Formula  System  Theory  Remark  Activation barrier for ferroelectric switching [meV per formula unit]
polar orthorhombic (Pca21) Hf0.5Zr0.5O2 with Ge on 6.25% of the cation sites  (001) film at +1% biaxial strain, one quasi-random Hf15Zr15Ge2O64 cell, lowest unconstrained path found for polarization reversal in 32 formula units  r2SCAN  not checked against measurements; the path passes a structure below both polar states  1.1